First-principles data

[r²SCAN] Cs2Rb2TiO4 [#2]: elastic shear modulus = 11 GPa, E-modulus = 29 GPa
[r²SCAN] RuNbO5 [#2]: elastic shear modulus = 77 GPa, E-modulus = 195 GPa
[r²SCAN] ThNiSn [#62]: elastic shear modulus = 45 GPa, E-modulus = 117 GPa
[r2SCAN+rVV10] Cs2Sn2Te5 [#15]: elastic shear modulus = 4 GPa, E-modulus = 11 GPa
[r2SCAN+U] MoF3 [#155]: elastic shear modulus = 14 GPa, E-modulus = 37 GPa
[r²SCAN] CoSb2-type IrN2: elastic shear modulus = 226 GPa, E-modulus = 562 GPa
[r²SCAN] Be2(BO3)(OH)·H2O [#1]: elastic shear modulus = 50 GPa, E-modulus = 124 GPa
[r2SCAN+U] Al2GeV2O10 [#63]: elastic shear modulus = 74 GPa, E-modulus = 184 GPa
[r2SCAN+rVV10] Sr7LaBi6Br2 [#8]: elastic shear modulus = 15 GPa, E-modulus = 38 GPa
[r2SCAN+rVV10] BeCl2 [#115]: elastic shear modulus = 17 GPa, E-modulus = 42 GPa
[r2SCAN+rVV10] K3SrHf2W2O12 [P-4m2]: elastic shear modulus = 118 GPa, E-modulus = 295 GPa
[r²SCAN] tri-α-PbO2-type ZnTa2O6: elastic shear modulus = 71 GPa, E-modulus = 189 GPa
[r²SCAN] SrY2Te3 [#194]: elastic shear modulus = 21 GPa, E-modulus = 56 GPa
[r2SCAN+rVV10] AgMg2InTe4 [I-42m]: elastic shear modulus = 13 GPa, E-modulus = 35 GPa
[r2SCAN+rVV10] HgAsP [#160]: elastic shear modulus = 15 GPa, E-modulus = 39 GPa
[r²SCAN] Ti9N8 [#162]: elastic shear modulus = 169 GPa, E-modulus = 418 GPa
[r²SCAN] LiMgGeSi2N5 [#4]: elastic shear modulus = 110 GPa, E-modulus = 270 GPa
[r²SCAN] Ir6Bi5S2 [#166]: elastic shear modulus = 24 GPa, E-modulus = 65 GPa
[r²SCAN] HBO2 [#9]: elastic shear modulus = 75 GPa, E-modulus = 167 GPa
[r²SCAN] SnO [#198]: elastic shear modulus = 21 GPa, E-modulus = 54 GPa
[r²SCAN] Y3Te2Se [#164]: elastic shear modulus = 29 GPa, E-modulus = 76 GPa
[r²SCAN] Sr2Ti2O5 [#123]: elastic shear modulus = 91 GPa, E-modulus = 230 GPa
[r²SCAN] FeNiB2 [#109]: elastic shear modulus = 143 GPa, E-modulus = 359 GPa
[r²SCAN] Hf3CO4 [#63]: elastic shear modulus = 76 GPa, E-modulus = 202 GPa